Simulation summary

compound, symmetry, case, theory, remark, result
orthorhombic Sr₂Au₃Zn₄Al, C222, -, N12, -, D(E) averaged from about 0.4 eV below to about 0.4 eV above EF 0.435 states/eV per atom
Ti2VMo5, I4/mmm, -, MVS, -, D(E) averaged from about 0.4 eV below to about 0.4 eV above EF 1.032 states/eV per atom
orthorhombic Sc₂ZrO, Cmmm, -, DFT-PBEsol, -, D(E) averaged from about 0.4 eV below to about 0.4 eV above EF 0.892 states/eV per atom; Hill-averaged shear modulus GH 51.57 GPa; Hill Young's modulus EH 132.5 GPa; Poisson's ratio (Hill) 0.285; polycrystalline longitudinal sound velocity 5.969 km s⁻¹; vt (polycrystal) 3.275 km s⁻¹
B11 TiAu, -, "Cu(Ti) defect, site fraction 1/16", DFT (r2SCAN), -, D(E) averaged from about 0.4 eV below to about 0.4 eV above EF 0.652 states/eV per atom
triclinic AuAs₂F₁₂, P1̄, "O(F) defect (site 5 of 6), site fraction 1/24", DFT-PBEsol, -, D(E) averaged from about 0.4 eV below to about 0.4 eV above EF 0.103 states/eV per atom
tetragonal MgPtAl₅, P4/mmm, -, DFT-PBEsol, -, D(E) averaged from about 0.4 eV below to about 0.4 eV above EF 0.341 states/eV per atom
orthorhombic La₂Pd₃AuP₄, C222, "Te(P) defect (site 2 of 3), site fraction 1/12", HSEsol, -, D(E) averaged from about 0.4 eV below to about 0.4 eV above EF 0.294 states/eV per atom
trigonal TaMo₃S₇Te, P3m1, -, rev-vdW-DF2, -, D(E) averaged from about 0.4 eV below to about 0.4 eV above EF 0.249 states/eV per atom
orthorhombic La₂Au₄Ga₃Si, C222, -, r2SCAN+D4+SOC, -, D(E) averaged from about 0.4 eV below to about 0.4 eV above EF 0.458 states/eV per atom
cubic Fe₅Al₈, I4̄3m, "Pb(Al) defect (11-fold site), site fraction 1/16", DFT-PBEsol, -, D(E) averaged from about 0.4 eV below to about 0.4 eV above EF 0.584 states/eV per atom; degree of spin polarisation around EF -50.25 %; net magnetic moment of the simulation cell (spin only) 14.53 μ_B; maximum spin magnetic moment on a single atom 1.969 μ_B
Mg2In9Ga, P4/mmm, "neutral Mg interstitial, 24-atom cell", DFT (r2SCAN), -, D(E) averaged from about 0.4 eV below to about 0.4 eV above EF 0.361 states/eV per atom
trigonal Mo₃VSe₇Te, P3m1, -, r2SCAN+D3(BJ), -, D(E) averaged from about 0.4 eV below to about 0.4 eV above EF 0.165 states/eV per atom; degree of spin polarisation around EF -13.71 %; maximum spin magnetic moment on a single atom 1.104 μ_B
tetragonal Ca₂Pd₄InSb₃, P4̄m2, "neutral In(Pd) defect (site 3 of 3), 30 atoms/cell", HISS, -, D(E) averaged from about 0.4 eV below to about 0.4 eV above EF 0.355 states/eV per atom
monoclinic Ba₂C₂Cl, C2/c, -, hybrid DFT (HSE06), "doubtful: the average over energy may be far from the value at the Fermi level itself, and can even change the other way", D(E) averaged from about 0.4 eV below to about 0.4 eV above EF 0.319 states/eV per atom
Ti₂CSi MAX phase, -, "Ga(Si) defect, site fraction 1/8", hybrid DFT (HSE06), -, D(E) averaged from about 0.4 eV below to about 0.4 eV above EF 0.295 states/eV per atom
orthorhombic Sr₂AgGa₄Ge₃, C222, -, BEEF-vdW, -, D(E) averaged from about 0.4 eV below to about 0.4 eV above EF 0.315 states/eV per atom
tetragonal Ca₄GaSb, P4/mmm, "neutral v(Ca) defect, 24 atoms/cell", hybrid DFT (HSE06), -, D(E) averaged from about 0.4 eV below to about 0.4 eV above EF 0.403 states/eV per atom
rhombohedral SrY₄Se₅, R3̄m, -, hybrid DFT (HSE06), -, D(E) averaged from about 0.4 eV below to about 0.4 eV above EF 0.343 states/eV per atom
tetragonal Ta₃RhPt₂, P4/mmm, -, optB86b-vdW, -, D(E) averaged from about 0.4 eV below to about 0.4 eV above EF 0.660 states/eV per atom
cubic Ti₆Co₇Al₁₆, Fm3̄m, "neutral v(Co) defect (site 1 of 2), 29 atoms/cell", N12, -, D(E) averaged from about 0.4 eV below to about 0.4 eV above EF 0.661 states/eV per atom
tetragonal La₂Ni₄SbAs₃, P4̄m2, -, DFT (r2SCAN), -, D(E) averaged from about 0.4 eV below to about 0.4 eV above EF 0.522 states/eV per atom
Sc2Ir, Fd-3m, "Ru substituting for Ir, 1 in 8", DFT (r2SCAN), -, D(E) averaged from about 0.4 eV below to about 0.4 eV above EF 0.779 states/eV per atom
PtPdAl, Pnma, -, SG4, -, D(E) averaged from about 0.4 eV below to about 0.4 eV above EF 0.344 states/eV per atom
tetragonal Hf₅In, P4/mmm, "Ti(Hf) defect (site 3 of 3), site fraction 1/20", optB88-vdW, -, D(E) averaged from about 0.4 eV below to about 0.4 eV above EF 1.109 states/eV per atom
orthorhombic YTa₂N₄, Cmcm, "O(N) defect (next to 3 Ta and 2 Y), site fraction 1/24", hybrid DFT (HSE06), -, D(E) averaged from about 0.4 eV below to about 0.4 eV above EF 0.134 states/eV per atom
cubic Ti₄Co₇Ge₆, Im3̄m, -, PBEsol+U, "doubtful: the average over energy may be far from the value at the Fermi level itself, and can even change the other way", D(E) averaged from about 0.4 eV below to about 0.4 eV above EF 0.733 states/eV per atom
triclinic ordered Ge₀.₅Si₃.₅C, P1, -, DFT (r2SCAN), -, D(E) averaged from about 0.4 eV below to about 0.4 eV above EF 0.043 states/eV per atom
triclinic Ta₂V₂C₃, P1̄, "Zr(Ta) defect, site fraction 1/10", hybrid DFT (HSE06), -, D(E) averaged from about 0.4 eV below to about 0.4 eV above EF 0.365 states/eV per atom
rhombohedral ordered In₀.₅Ga₀.₅As, R3̄m, -, DFT (r2SCAN), -, D(E) averaged from about 0.4 eV below to about 0.4 eV above EF 0.478 states/eV per atom
cubic MnAl₁₂, Im3̄, "Au(Al) defect, x_Au = 2.08%", hybrid DFT (HSE06), -, D(E) averaged from about 0.4 eV below to about 0.4 eV above EF 0.241 states/eV per atom
tetragonal Li₂Ti₂Pt₂AlGa, P4mm, -, LAK, -, D(E) averaged from about 0.4 eV below to about 0.4 eV above EF 0.428 states/eV per atom
orthorhombic Ta₃W₃Mo₂, Amm2, "Bi(Ta) defect (next to 2 Mo, 2 Ta and 4 W), site fraction 1/12", DFT (r2SCAN), -, D(E) averaged from about 0.4 eV below to about 0.4 eV above EF 0.562 states/eV per atom